Compound	Symmetry	System	Method	Remark	Surface energy [J/m²]
AgAt (110)	F-43m, cubic	11.7 Å film	DFT (r2SCAN)	-	0.10
BaSbAs	P3m1	(11-20) surface, 9.6 Å film	DFT (r2SCAN)	-	0.32
GaCuSr2O3S (100)	P4/nmm, tetragonal	7.7 Å film	r²SCAN+D4	doubtful: it includes the strain energy of another functional's geometry	1.09
CuNiMg2 (110)	Fm-3m, cubic	8.7 Å film	LDA (VWN)	doubtful: it includes the strain energy of another functional's geometry	1.26
W3Nb (110)	Fm-3m, cubic	4.5 Å film	HSE12s+SOC	doubtful: it includes the strain energy of another functional's geometry	3.41
Zn2HgS3 (110)	P21, monoclinic	11.4 Å film	vdW-DF3-opt1	doubtful: it includes the strain energy of another functional's geometry	0.45
Pd3AsSe (100)	C2/m, monoclinic	15.3 Å film	DFT (LDA)	doubtful: it includes the strain energy of another functional's geometry	0.70
W8V (110)	I4/mmm, tetragonal	19.9 Å film	BEEF-vdW	doubtful: it includes the strain energy of another functional's geometry	3.40
NiRhMg4 (110)	P4/mmm, tetragonal	8.8 Å film	DFT-PBEsol	-	1.30
AlZn3V3 (0001)	P63/m, hexagonal	4.3 Å film	DFT (r2SCAN)	-	1.74
Zn2AgPd6 (010)	Fmmm, orthorhombic	10.9 Å film	PET-OMAD-S (machine-learned potential)	-	1.80
KCd2F5	Immm	(100) surface, 5.2 Å film	DFT (r2SCAN)	-	0.66
In2Pd8La (010)	P-1, triclinic	18.5 Å film	PET-OMat-S (machine-learned potential)	-	1.10
Ti6CSb2 (101)	Fm-3m, cubic	9.6 Å film	BEEF-vdW	doubtful: it includes the strain energy of another functional's geometry	1.42
GaZnAgSe3 (010)	Cm, monoclinic	4.0 Å film	DFT-PBEsol	-	0.29
RuBiSb	P21/c	(010) surface, 10.2 Å film	DFT-PBEsol	-	1.18
GaIn4Ti5 (110)	P4/mmm, tetragonal	4.1 Å film	DFT (r2SCAN)	-	1.43
La5NS4 (100)	R-3m, rhombohedral	13.6 Å film	DFT (r2SCAN)	-	1.20
Sn4Fe (101)	P4/mcc, tetragonal	6.4 Å film	hybrid DFT (HSE06)	doubtful: it includes the strain energy of another functional's geometry	0.21
V3Cu	Cmmm	(010) surface, 9.7 Å film	DFT-PBEsol	-	2.54
HfTi2Ga2	P4/mbm	(100) surface, 10.8 Å film	HISS	doubtful: it includes the strain energy of another functional's geometry	2.27
C1b MnNiSb (110)	-	8.2 Å film	DFT-PBEsol	-	1.44
baryte-type MnCsO4 (001)	-	11.9 Å film	DFT (r2SCAN)	-	0.12
AlCuPt (110)	F-43m, cubic	6.1 Å film	vdW-DF-cx	doubtful: it includes the strain energy of another functional's geometry	1.46